Calculated properties

compound  space group  method  computed band gap [eV]
monoclinic Hg3SbI2Cl  Pm  HSE06  1.13
orthorhombic CuMnVO4  Cmcm  r²SCAN  1.28
CaReN3  C2/c  G0W0 with spin-orbit coupling  3.09
rhombohedral lithium antimonate (LiSbO3)  R-3  optB86b-vdW  2.91
δ-aluminum oxyhydroxide  Pmn21  HSE06  7.90
orthorhombic SrCaPb  Pnma  HSE06  0.58
trigonal potassium aluminum molybdate (KAlMo2O8)  P-3m1  HSE06  5.60
Hf2Te  C2/m  r²SCAN+rVV10  0.00